Simulation summary

ordered Mg0.5Zn0.5O [P-3m1]
functional: r²SCAN+D4
V/N: 9.4 A^3/atom

WS2 (tungsten disulfide), atomically thin sheet, +0.5% biaxial strain in its plane
functional: GFN1-xTB (tight binding)
calculated energy band gap: 2.07 eV